First-principles data

We ran r²SCAN + T-matrix on Mg on C's site in 4H-SiC in P63mc (4H polytype, quasi-cubic (k) C site, neutral, Mg relaxed off the site, like an interstitial beside a vacancy) (remark: not checked against measurements) and found that its phonon-scattering resonance frequency f$_{res}$ is 5.8 THz.
When substitutional oxygen in diamond cubic Si (off-site O (O_i-vacancy-like), q = -1, total spin moment 1 μ$_B$) is calculated with PBEsol (partly with r²SCAN force constants) + T-matrix (remark: not checked against measurements; leaves out scattering by the defect's spin or reorientation; from a small supercell, whose images affect the defect strongly; rough, as an atom is too loosely held to be harmonic; sensitive to a small gap between the defect's levels), the phonon-scattering resonance frequency f$_{res}$ is 2.2 THz.